Task: estimate the DFT (PBEsol) result for a neutral Zn-site vacancy (site 1 of 4) in IrCoZn6 in Pmm2 (32-atom host supercell).
Answer: density of electronic states g(E) within roughly 0.4 eV on either side of the Fermi level 0.439 states/eV per atom

Task: estimate the r2SCAN+SOC result for L10 AuCu in P4/mmm.
Answer: density of electronic states g(E) within roughly 0.4 eV on either side of the Fermi level 0.288 states/eV per atom

Task: estimate the r2SCAN meta-GGA result for Ni7PtCu in Fmm2.
Answer: density of electronic states g(E) within roughly 0.4 eV on either side of the Fermi level 1.153 states/eV per atom, spin polarisation in the vicinity of the Fermi level -73.32 %, maximum site-projected spin moment 0.765 μB and excess enthalpy over a mechanical mixture of I4/mmm Ni8Cu and I4/mmm Pt8Cu -28.43 meV per atom

Task: estimate the HSE06 hybrid DFT result for Ti substituting for Zr in HfZr2NbN4 in P4/mmm (1 in 8).
Answer: density of electronic states g(E) within roughly 0.4 eV on either side of the Fermi level 0.267 states/eV per atom

Task: estimate the DFT (PBEsol) result for Li incorporated on the Zn sublattice in La2Rh3ZnP4 in P-4m2 (substitution level 1/4).
Answer: density of electronic states g(E) within roughly 0.4 eV on either side of the Fermi level 0.388 states/eV per atom

Q: What does DFT (PBEsol) give for NiAs-type scandium monotelluride in P63/mmc?
A: The density of electronic states g(E) within roughly 0.4 eV on either side of the Fermi level is 0.788 states/eV per atom.

Q: What does HSE12 give for ordered Hf3.5Ti0.5CN in Pmm2?
A: The density of electronic states g(E) within roughly 0.4 eV on either side of the Fermi level is 0.325 states/eV per atom.

Q: What does DFT (PBEsol) give for RbYbO2 in R-3m?
A: The density of electronic states g(E) within roughly 0.4 eV on either side of the Fermi level is 2.863 states/eV per atom.

Q: What does HSE06+D3(BJ) give for Hf2VTe6 in C2/m?
A: The density of electronic states g(E) within roughly 0.4 eV on either side of the Fermi level is 0.223 states/eV per atom, the spin polarisation in the vicinity of the Fermi level is 13.83 % and the maximum site-projected spin moment is 2.045 μB.

Q: What does rev-vdW-DF2 give for Cu3AsS3Se in Cm?
A: The density of electronic states g(E) within roughly 0.4 eV on either side of the Fermi level is 0.278 states/eV per atom.

Q: What does r2SCAN meta-GGA give for Pd incorporated on the Mo sublattice in A15 Mo3Pt (8.33% Pd substitution) (remark: doubtful)?
A: The density of electronic states g(E) within roughly 0.4 eV on either side of the Fermi level is 0.810 states/eV per atom.

Q: What does BEEF-vdW give for P incorporated on the N sublattice (site 4 of 5) in Hf8CN5 in P1 (substitution level 1/10)?
A: The density of electronic states g(E) within roughly 0.4 eV on either side of the Fermi level is 0.479 states/eV per atom.

Task: estimate the LAK result for ordered HfTa0.5Nb0.5C2 in I4/mmm.
Answer: density of electronic states g(E) within roughly 0.4 eV on either side of the Fermi level 0.250 states/eV per atom

Q: What does r2SCAN meta-GGA give for Ge5Si2C9 in Pm?
A: The density of electronic states g(E) within roughly 0.4 eV on either side of the Fermi level is 0.136 states/eV per atom.

Q: What does DFT-LDA give for a neutral Mo-site vacancy in Ta2MoAlN2 in P21/m (24-atom host supercell)?
A: The density of electronic states g(E) within roughly 0.4 eV on either side of the Fermi level is 0.342 states/eV per atom.

Q: What does BEEF-vdW give for a neutral Zr-site vacancy (14-fold site) in Zr3GaO in Cmcm (30-atom host supercell)?
A: The density of electronic states g(E) within roughly 0.4 eV on either side of the Fermi level is 0.594 states/eV per atom.

Task: estimate the optB88-vdW result for Sn incorporated on the Ga sublattice (14-fold site) in YPd4Ga8 in I4/mmm (12.5% Sn substitution).
Answer: density of electronic states g(E) within roughly 0.4 eV on either side of the Fermi level 0.356 states/eV per atom

Q: What does DFT (PBEsol) give for Ba2EuNbO6 in I4/m?
A: The density of electronic states g(E) within roughly 0.4 eV on either side of the Fermi level is 0.657 states/eV per atom, the spin polarisation in the vicinity of the Fermi level is 100 % and the maximum site-projected spin moment is 6.004 μB.

Q: What does DFT (PBEsol) give for Sb incorporated on the Ge sublattice in Pt7AlGe2 in I4/mmm (substitution level 1/6)?
A: The density of electronic states g(E) within roughly 0.4 eV on either side of the Fermi level is 0.412 states/eV per atom.

Task: estimate the HSE06 hybrid DFT result for a neutral Cu-on-Ag antisite (5-fold site) in La2Ag3CuSn4 in P-4m2 (30-atom cell).
Answer: density of electronic states g(E) within roughly 0.4 eV on either side of the Fermi level 0.318 states/eV per atom

Task: estimate the r2SCAN+SOC result for Mg7TiH16 in Fm-3m.
Answer: density of electronic states g(E) within roughly 0.4 eV on either side of the Fermi level 0.054 states/eV per atom, maximum site-projected spin moment 1.176 μB and maximum absolute local orbital moment 0.010 μB

Task: estimate the BEEF-vdW result for As incorporated on the Si sublattice in AlB2-type yttrium disilicide (4.17% As substitution).
Answer: density of electronic states g(E) within roughly 0.4 eV on either side of the Fermi level 0.513 states/eV per atom

Q: What does DFT (PBEsol) give for HfNb2N3 in P-6m2?
A: The density of electronic states g(E) within roughly 0.4 eV on either side of the Fermi level is 0.284 states/eV per atom.

Task: estimate the SG4 result for Ti3B4 in C2/m.
Answer: density of electronic states g(E) within roughly 0.4 eV on either side of the Fermi level 0.412 states/eV per atom

Task: estimate the r2SCAN+SOC result for a neutral H interstitial in Nb2Ti3C5 in C2/m (30-atom cell).
Answer: density of electronic states g(E) within roughly 0.4 eV on either side of the Fermi level 0.281 states/eV per atom

Q: What does r2SCAN+SOC give for a neutral Zr-site vacancy (site 2 of 4) in Hf3Zr4CN6 in P1 (28-atom host supercell)?
A: The density of electronic states g(E) within roughly 0.4 eV on either side of the Fermi level is 0.249 states/eV per atom.

Task: estimate the MS1 result for Mo incorporated on the Ir sublattice in A15 Ti3Ir (substitution level 1/8).
Answer: density of electronic states g(E) within roughly 0.4 eV on either side of the Fermi level 1.304 states/eV per atom

Q: What does vdW-DF-cx give for Rh3IrGe4 in Pm?
A: The density of electronic states g(E) within roughly 0.4 eV on either side of the Fermi level is 0.476 states/eV per atom.

Q: What does BEEF-vdW give for IrRh2Co2Ni3 in Fmmm?
A: The density of electronic states g(E) within roughly 0.4 eV on either side of the Fermi level is 1.377 states/eV per atom, the spin polarisation in the vicinity of the Fermi level is -31.97 % and the maximum site-projected spin moment is 1.735 μB.

Q: What does BEEF-vdW give for a neutral interstitial H atom in Ba3Sc2NbO9 in P-3m1 (30-atom host supercell)?
A: The density of electronic states g(E) within roughly 0.4 eV on either side of the Fermi level is 0.447 states/eV per atom.

Q: What does v2-sregTM give for Pt5PdZn2 in Pbam?
A: The density of electronic states g(E) within roughly 0.4 eV on either side of the Fermi level is 0.793 states/eV per atom.

Q: What does DFT-LDA give for Br incorporated on the Se sublattice (3-fold site) in Sb8Se3 in C2/m (substitution level 1/9)?
A: The density of electronic states g(E) within roughly 0.4 eV on either side of the Fermi level is 0.264 states/eV per atom.